compound  system  method  remark  spin moment change Δm_s of the FM slab on coating [μB per molecule]
pristine Co(0001)  ordered monolayer of the phosphonic acid C4H11O3P (R-PO(OH)2 → RPO3* + H2, R = butyl), 3.17 molecules per nm², 1 per cell  rev-vdW-DF2  not checked against measurements; uncertain by about 0.2 μB  0.3
pristine Ni(111)  ordered monolayer of the thiol C4H10S (R-SH → RS* + ½ H2, R = butyl), 5.5 molecules per nm², 2 per cell  BEEF-vdW on rev-vdW-DF2 geometries  not checked against measurements; uncertain by about 0.2 μB  -0.3